TaW4Mo4, thin film exposing the (100) face, ca. 10 Å thick, in the ordered crystal's own setting, outermost Mo sites occupied by Nb / r²SCAN / work function: 4.0 eV
Y2PdGe (110) surface (P21/m, monoclinic), 10.0 Å thick / HSE06 / work function: 4.2 eV
Ti3Ru3Ni2Al2 (010) surface (Amm2, orthorhombic), 8.3 Å thick / r2SCAN+rVV10 / work function: 4.7 eV
AgF2 (silver(II) fluoride), thin film exposing the (010) face, roughly 11 Å in thickness, outermost F sites occupied by I / r²SCAN / work function: 5.1 eV
Ir5Rh4 (100) surface (I4/mmm, tetragonal), 16.1 Å thick / optB88-vdW / work function: 4.8 eV
TiTaMo2 (110) surface (P4mm, tetragonal), 6.7 Å thick / HISS / work function: 4.8 eV
Mg5Pt3 (101) surface (I4/mcm, tetragonal), 11.7 Å thick / N12 / work function: 3.4 eV
Ba2Ca3Ag2 (C2/m), (110) surface, 8.4 Å film / HSE12s / work function: 2.6 eV
HfNbAg, thin film exposing the (100) face, ca. 8 Å thick / HSE06 / work function: 3.6 eV
Cs2NbCl4I2 (100) surface (I4/mmm, tetragonal), 3.9 Å thick / HSE06 / work function: 4.4 eV
HfNb11 (Cmmm), (010) surface, 7.0 Å film / PBEsol / work function: 4.7 eV
Ta4W3Mo4 (C2/m), (110) surface, 4.4 Å film / r²SCAN / work function: 4.5 eV
Mg2Ga (10-10) surface (P-62m, hexagonal), 4.7 Å thick / vdW-DF2 (remark: doubtful) / work function: 4.3 eV
Nb5Cr4Fe (110) surface (P4/mmm, tetragonal), 4.3 Å thick / r2SCAN+rVV10 / work function: 4.5 eV
VP4 (vanadium tetraphosphide) (C2/m, monoclinic), (001) face, 19.5 Å thick / r2SCAN-L / work function: 5.3 eV
V2Ru (P-3m1), (11-20) surface, 8.4 Å film / PBEsol / work function: 4.8 eV
WC-type ZrSe (11-20) surface, 21.2 Å thick / PBEsol / work function: 3.4 eV
ZrNb3N4 (P-6m2), (11-20) surface, 7.5 Å film / r2SCAN+D3(BJ)-ATM+SOC / work function: 3.9 eV
Ca2Sc2Sb2P (100) surface (I4/mmm, tetragonal), 4.8 Å thick / r2SCAN+SOC / work function: 2.9 eV
Cu3Si (tricopper silicide) (Pm-3m, cubic), (311) face, 9.7 Å thick / BEEF-vdW / work function: 4.8 eV
ScPd (010) surface (Cmcm, orthorhombic), 9.8 Å thick / HSEsol / work function: 3.4 eV
VMo3, thin film exposing the (010) face, approximately 9 Å thick, {110} in cubic notation, with titanium replacing the outermost vanadium / vdW-DF3-opt2 / work function: 4.8 eV
CaIrCoSi2 (I-4m2), (100) surface, 4.0 Å film / optB88-vdW / work function: 4.0 eV
Sr4RhAg, (010) film, about 14 Å thick (on the ordered crystal's own axes), with Ba for the outermost Sr / HSEsol / work function: 2.4 eV